Computed values

| Formula | Symmetry | Case | measured | Theory | Remark | Result |
|---|---|---|---|---|---|---|
| Sn3SiS8 | P-4, No. 81 | - | - | GGA-PBEsol | - | average high-frequency dielectric constant 5.901; isotropic average of the lattice thermal conductivity tensor at 300 K 1.380 W m⁻¹ K⁻¹; phonon thermal conductivity perpendicular to the c-axis at 300 K 1.321 W m⁻¹ K⁻¹; c-axis phonon thermal conductivity κph at T = 300 K 1.499 W m⁻¹ K⁻¹; lattice thermal conductivity (κxx + κyy + κzz)/3 at 300 K with one isotope per element 1.390 W m⁻¹ K⁻¹; static refractive index n(0) averaged over directions 2.429 |
| Rb2Mg3GeP4 | C222, No. 21 | - | - | GGA-PBEsol | doubtful | average high-frequency dielectric constant 6.930; static refractive index n(0) averaged over directions 2.632 |
| CsSrGaCl6 | P312, No. 149 | - | - | r²SCAN | - | average high-frequency dielectric constant 2.414; static refractive index n(0) averaged over directions 1.554; refractive index difference ne − no -0.061 |
| RbMgRhH6 | F-43m | - | - | r²SCAN | - | average high-frequency dielectric constant 4.000; static refractive index n(0) averaged over directions 2.000; refractive index difference ne − no 0.000 |
| FrCs2K3Br6 | C2/m, No. 12 | - | - | r²SCAN | - | average high-frequency dielectric constant 2.487; static refractive index n(0) averaged over directions 1.577 |
| Sn7PbO12 | P1 | - | - | r²SCAN | doubtful | average high-frequency dielectric constant 7.275; static refractive index n(0) averaged over directions 2.697 |
| Ga2In5P7 | Imm2, No. 44 | - | - | GGA-PBEsol | doubtful | average high-frequency dielectric constant 11.35; static refractive index n(0) averaged over directions 3.369 |
| Zn2Al3InO8 | R-3m | - | - | r²SCAN | - | average high-frequency dielectric constant 3.486; static refractive index n(0) averaged over directions 1.867; refractive index difference ne − no 0.079 |
| Na2SrO2 | P-3m1, No. 164 | - | - | r²SCAN | - | average high-frequency dielectric constant 3.103; static refractive index n(0) averaged over directions 1.762; refractive index difference ne − no -0.022 |
| ZnTaVO6 | P1 | - | - | GGA-PBEsol | - | average high-frequency dielectric constant 4.039; static refractive index n(0) averaged over directions 2.010 |
| rhombohedral potassium niobate | R3m, No. 160 | +1% biaxial strain in the (0001) plane | unstrained KNbO3 (Amm2): electronic permittivity 4.69, refractive index 2.3; unstrained KNbO3 (orthorhombic, Amm2): size of the birefringence 0.1789 (single crystal, at 532 nm) | DFT-LDA | - | average high-frequency dielectric constant 5.233; static refractive index n(0) averaged over directions 2.288; refractive index difference ne − no -0.129 |
| In5P3As2 | C2, No. 5 | - | - | HLE16 | doubtful | average high-frequency dielectric constant 10.18; static refractive index n(0) averaged over directions 3.190 |
| CdZn3SeTe3 | Amm2 | +1% biaxial strain in the (010) plane, other dimensions held | - | GGA-PBEsol | doubtful | average high-frequency dielectric constant 8.906; static refractive index n(0) averaged over directions 2.984 |
| RbO2Cl | Cmcm | -1% biaxial strain in the (001) plane | - | GGA-PBEsol | - | average high-frequency dielectric constant 2.620; static refractive index n(0) averaged over directions 1.619 |
| Ba2Cu2Cd2S5 | C2/m, No. 12 | - | - | GGA-PBEsol | doubtful | average high-frequency dielectric constant 7.332; static refractive index n(0) averaged over directions 2.708 |
| PbCd3Se3S | Cm, No. 8 | - | - | GGA-PBEsol | - | average high-frequency dielectric constant 7.344; static refractive index n(0) averaged over directions 2.710 |
| CdAlGaSe3Te | P1 | - | - | r²SCAN | - | average high-frequency dielectric constant 6.420; static refractive index n(0) averaged over directions 2.534 |
| SrMg4S3O2 | Cm, No. 8 | - | - | r²SCAN | - | average high-frequency dielectric constant 4.330; static refractive index n(0) averaged over directions 2.081 |
| Na2LiI3Br6 | C2/m, No. 12 | - | - | EV93 | - | average high-frequency dielectric constant 3.910; static refractive index n(0) averaged over directions 1.977 |
| MgSiPSb | Cc, No. 9 | - | - | r²SCAN | doubtful | average high-frequency dielectric constant 9.791; static refractive index n(0) averaged over directions 3.129 |
| K2NaH3F6 | C2/m, No. 12 | - | - | GGA-PBEsol | - | average high-frequency dielectric constant 1.735; static refractive index n(0) averaged over directions 1.317 |
| K4TlF5 | I4, No. 79 | - | - | r²SCAN | doubtful: the cell's symmetry or starting geometry may have kept it from a lower structure | average high-frequency dielectric constant 2.318 |
| RbSnInBr2Cl4 | C2, No. 5 | - | - | r²SCAN | - | average high-frequency dielectric constant 3.049; static refractive index n(0) averaged over directions 1.746 |
| Cs2CaBr2I2 | I4/mmm | - | - | DFT-LDA | - | average high-frequency dielectric constant 3.116; static refractive index n(0) averaged over directions 1.765; refractive index difference ne − no 0.016 |
| AlGaSi2O6 | P31m, No. 157 | - | - | r2SCAN+D3(BJ)-ATM | - | average high-frequency dielectric constant 3.124; static refractive index n(0) averaged over directions 1.767; refractive index difference ne − no 0.012 |
| lithium selenide | Fdd2, No. 43 | - | - | EV93 | - | average high-frequency dielectric constant 4.539; static refractive index n(0) averaged over directions 2.130 |
| kesterite Ag2ZnSiS4 | - | - | - | r²SCAN | - | average high-frequency dielectric constant 5.882; static refractive index n(0) averaged over directions 2.425; refractive index difference ne − no -0.075 |
| cotunnite hafnium oxide | Pnma, No. 62 | - | HfO2 (phase not stated): electronic permittivity 4 (refractive index squared), refractive index 1.95 (infrared) | GGA-PBEsol | - | average high-frequency dielectric constant 5.782; static refractive index n(0) averaged over directions 2.405 |
| Ba2HfPtO6 | Fm-3m, No. 225 | - | - | r2SCAN+D3(BJ)-ATM | - | average high-frequency dielectric constant 5.402; static refractive index n(0) averaged over directions 2.324; refractive index difference ne − no 0.000 |
| MgZnI2 | P63/mmc, No. 194 | - | - | GGA-PBEsol | - | average high-frequency dielectric constant 4.211; static refractive index n(0) averaged over directions 2.052; refractive index difference ne − no -0.184; minimum optical phonon frequency ω_min at the Γ point (imaginary modes negative) -28.40 cm⁻¹ |
| K2NaTa3O9 | P-3m1, No. 164 | - | - | r²SCAN | - | average high-frequency dielectric constant 4.828; static refractive index n(0) averaged over directions 2.197; refractive index difference ne − no -0.003 |
| CdSn2O5 | Cmcm | - | - | GGA-PBEsol | doubtful | average high-frequency dielectric constant 4.597; static refractive index n(0) averaged over directions 2.144 |